compound  symmetry  system  method  remark  result
AlRuTa  I4mm  on the lattice of MoRuAl  PBEsol  -  ρph(300 K) in the ab plane 51.14 micro-ohm cm; ρph(300 K) along c 52.07 micro-ohm cm; λ 0.722; electronic mean free path ℓ at 300 K 3.048 nm
B2LuRhRu2  Cmmm  -  revTPSS  doubtful: it includes the strain energy of another functional's geometry  heat of formation -0.62 eV atom⁻¹